{"formula": "Au1 Cu1 Rb2 Te2", "case": "(100)-oriented slab, thickness ≈ 8 Å, indices referred to the ordered cell, Cs substituted for the outermost Rb", "xc": "r2SCAN", "absorptance of the freestanding film at 193 nm [%]": 10.24}